DFT results

Task: estimate the rev-vdW-DF2//r²SCAN+rVV10 result for Mo(CO)6 adsorbed on a full inhibitor layer of acetylacetone (enol) (bound by Hacac + OH* → C5H7O2* + H2O; 3.6 per nm²) on a-Al2O3 (7.2 OH/nm²) (A = 1.11 nm² per cell) (remark: not checked against measurements; one patch of a glass that a learned potential made; the slab has a lower form).
Answer: molecular E_ads, negative for exothermic adsorption -0.36 eV

Q: What does ωB97M-V//r²SCAN+rVV10 give for hydridodimethylaluminium adsorbed on SiOCH model surface of methylated a-SiO2 (2.8 Si-CH3/nm², 1.4 OH/nm²) (A = 1.45 nm² per cell) (remark: not checked against measurements; one patch of a glass that a learned potential made; the slab may have a lower form)?
A: The molecular E_ads, negative for exothermic adsorption is -1.11 eV.

Task: estimate the r²SCAN+rVV10 result for tetraisopropoxohafnium adsorbed on a full inhibitor layer of (dimethylamino)trimethylsilane (bound by SiMe3(NMe2) → SiC5H14N* + ½ H2; 1.9 per nm²) on bare (0001) face of ruthenium (A = 1.57 nm² per cell) (remark: not checked against measurements).
Answer: molecular E_ads, negative for exothermic adsorption -0.43 eV

Task: estimate the rev-vdW-DF2//r²SCAN+rVV10 result for diethyl sulfide adsorbed on clean TiN(100) (A = 1.16 nm² per cell) (remark: not checked against measurements).
Answer: molecular E_ads, negative for exothermic adsorption -0.94 eV

Task: estimate the optB88-vdW//r²SCAN+rVV10 result for (cyclopentadienyl)tris(dimethylamido)hafnium adsorbed on a full inhibitor layer of benzaldehyde (bound by benzaldehyde → C7H5O* + ½ H2; 2.0 per nm²), less one molecule per cell, on bare (110) face of tungsten (A = 1.48 nm² per cell) (remark: not checked against measurements).
Answer: molecular E_ads, negative for exothermic adsorption -1.97 eV

Task: estimate the rev-vdW-DF2//r²SCAN+rVV10 result for dicarbonyl(cyclopentadienyl)(ethyl)ruthenium adsorbed on a-TiO2 (4.1 OH/nm²) (A = 1.46 nm² per cell) (remark: not checked against measurements; one patch of a glass that a learned potential made).
Answer: molecular E_ads, negative for exothermic adsorption -0.82 eV

Q: What does rev-vdW-DF2//r²SCAN+rVV10 give for Mo(CO)6 adsorbed on a full inhibitor layer of benzenethiol (bound by PhSH + NH2* → C6H5S* + NH3; 3.4 per nm²) on a-Si3N4 with an areal density of 4.3 per nm² for NH2 and 4.3 per nm² for NH (A = 1.16 nm² per cell) (remark: not checked against measurements; one patch of a glass that a learned potential made; the slab has a lower form)?
A: The molecular E_ads, negative for exothermic adsorption is -0.37 eV.

Task: estimate the HSE06-D3(BJ)//r²SCAN+rVV10 result for H2O adsorbed on a full inhibitor layer of pivalic acid (bound by tBuCOOH + OH* → C5H9O2* + H2O; 3.3 per nm²) on amorphous HfO2 with 6.7 OH per nm² (1.19 nm² cell) (remark: r2SCAN+rVV10 missed its lab check on layers' densities and losses; one patch of a glass that a learned potential made).
Answer: molecular E_ads, negative for exothermic adsorption -0.70 eV

Task: estimate the optB88-vdW//r²SCAN+rVV10 result for MoO2Cl2 adsorbed on a full inhibitor layer of hexafluoroacetylacetone (enol) (bound by Hhfac → C5HO2F6* + ½ H2; 2.6 per nm²) on bare (110) face of molybdenum (A = 1.54 nm² per cell) (remark: not checked against measurements; it binds more strongly between the inhibitors).
Answer: molecular E_ads, negative for exothermic adsorption -0.45 eV

Task: estimate the r²SCAN+rVV10 result for tricarbonyl(2,3-dimethylbutadiene)ruthenium adsorbed on a full inhibitor layer of ethanol (bound by EtOH → C2H5O* + ½ H2; 4.7 per nm²), less one molecule per cell, on bare (111) face of copper (A = 1.48 nm² per cell) (remark: not checked against measurements).
Answer: molecular E_ads, negative for exothermic adsorption -0.73 eV